Calculated properties

Crystal & Symmetry & Theory & Result \\
\hline
Rb2CeCu3Te5 & #12 & r²SCAN+rVV10 & ⟨q_Bader⟩(Rb) 0.78 e; ⟨q_Bader⟩(Ce) 1.61 e; ⟨q_Bader⟩(Cu) 0.17 e; ⟨q_Bader⟩(Te) -0.73 e \\
C2Br2F4 & P21/c & r²SCAN+rVV10 & ⟨q_Bader⟩(C) 1.34 e; ⟨q_Bader⟩(Br) 0.00 e; ⟨q_Bader⟩(F) -0.67 e \\
Pb2WF8 & #2 & r²SCAN+U+rVV10 & ⟨q_Bader⟩(Pb) 1.63 e; ⟨q_Bader⟩(W) 2.75 e; ⟨q_Bader⟩(F) -0.75 e \\
Sc3ZrPt2 & #26 & r2SCAN & ⟨q_Bader⟩(Sc) 1.51 e; ⟨q_Bader⟩(Zr) 1.40 e; ⟨q_Bader⟩(Pt) -2.96 e \\
Sc3MgPd4 & I4/mmm & r2SCAN & ⟨q_Bader⟩(Sc) 1.61 e; ⟨q_Bader⟩(Mg) 1.56 e; ⟨q_Bader⟩(Pd) -1.59 e \\
LaMgCdGe2 & I-4m2 & r2SCAN & ⟨q_Bader⟩(La) 1.47 e; ⟨q_Bader⟩(Mg) 1.53 e; ⟨q_Bader⟩(Cd) -0.33 e; ⟨q_Bader⟩(Ge) -1.34 e \\
ZrRhPdZn & #119 & r2SCAN & ⟨q_Bader⟩(Zr) 1.71 e; ⟨q_Bader⟩(Rh) -0.98 e; ⟨q_Bader⟩(Pd) -0.86 e; ⟨q_Bader⟩(Zn) 0.13 e \\
palmierite-type potassium strontium sulfate & - & r2SCAN & ⟨q_Bader⟩(K) 0.89 e; ⟨q_Bader⟩(Sr) 1.72 e; ⟨q_Bader⟩(S) 4.07 e; ⟨q_Bader⟩(O) -1.45 e \\
Sc5ZrAl6 & #71 & r2SCAN & ⟨q_Bader⟩(Sc) 1.28 e; ⟨q_Bader⟩(Zr) 0.70 e; ⟨q_Bader⟩(Al) -1.18 e \\
Sr3LaTa3O12 & #160 & r2SCAN & ⟨q_Bader⟩(Sr) 1.64 e; ⟨q_Bader⟩(La) 2.21 e; ⟨q_Bader⟩(Ta) 2.97 e; ⟨q_Bader⟩(O) -1.34 e \\
chalcopyrite Ga0.5Al0.5N & - & r2SCAN & ⟨q_Bader⟩(Ga) 1.63 e; ⟨q_Bader⟩(Al) 2.48 e; ⟨q_Bader⟩(N) -2.05 e \\
AgZn4Ga & F-43m & r2SCAN & ⟨q_Bader⟩(Ag) -0.15 e; ⟨q_Bader⟩(Zn) 0.03 e; ⟨q_Bader⟩(Ga) 0.04 e \\
Ti6ZnIn & #123 & r2SCAN & ⟨q_Bader⟩(Ti) 0.53 e; ⟨q_Bader⟩(Zn) -1.54 e; ⟨q_Bader⟩(In) -1.65 e \\
CsMnScSe3 & #63 & r²SCAN+rVV10 & ⟨q_Bader⟩(Cs) 0.80 e; ⟨q_Bader⟩(Mn) 1.02 e; ⟨q_Bader⟩(Sc) 1.80 e; ⟨q_Bader⟩(Se) -1.21 e \\
WFe4Al3 & #123 & r2SCAN & ⟨q_Bader⟩(W) 0.14 e; ⟨q_Bader⟩(Fe) -1.14 e; ⟨q_Bader⟩(Al) 1.47 e \\
Mg2Zn4Ga5 & #71 & r2SCAN & ⟨q_Bader⟩(Mg) 1.55 e; ⟨q_Bader⟩(Zn) -0.43 e; ⟨q_Bader⟩(Ga) -0.27 e \\
Ba14Rh3Ag6 & P3m1 & r2SCAN & ⟨q_Bader⟩(Ba) 1.00 e; ⟨q_Bader⟩(Rh) -1.80 e; ⟨q_Bader⟩(Ag) -1.42 e \\
NASICON-type NaSn2(PO4)3 & #148 & r2SCAN & ⟨q_Bader⟩(Na) 0.92 e; ⟨q_Bader⟩(Sn) 2.79 e; ⟨q_Bader⟩(P) 3.92 e; ⟨q_Bader⟩(O) -1.52 e \\
C12H10Co2O11S2 & C2/c & r²SCAN+rVV10 & ⟨q_Bader⟩(Co) 1.47 e; ⟨q_Bader⟩(H) 0.43 e; ⟨q_Bader⟩(C) 0.49 e; ⟨q_Bader⟩(O) -1.26 e; ⟨q_Bader⟩(S) 0.36 e \\
V4Ni15Cu & P4/mmm & r2SCAN & ⟨q_Bader⟩(V) 1.15 e; ⟨q_Bader⟩(Ni) -0.31 e; ⟨q_Bader⟩(Cu) 0.02 e \\
NbMoS4 & #35 & r²SCAN+rVV10 & ⟨q_Bader⟩(Nb) 1.74 e; ⟨q_Bader⟩(Mo) 1.31 e; ⟨q_Bader⟩(S) -0.76 e \\
C15H10O2 & P-1 & r²SCAN+rVV10 & ⟨q_Bader⟩(C) 0.11 e; ⟨q_Bader⟩(H) 0.07 e; ⟨q_Bader⟩(O) -1.16 e \\
Ba2NbN3 & #64 & r2SCAN & ⟨q_Bader⟩(Ba) 1.42 e; ⟨q_Bader⟩(Nb) 2.19 e; ⟨q_Bader⟩(N) -1.68 e \\
I-copper tungsten sulfide & - & r²SCAN+rVV10 & ⟨q_Bader⟩(Cu) 0.52 e; ⟨q_Bader⟩(W) 1.66 e; ⟨q_Bader⟩(S) -0.68 e \\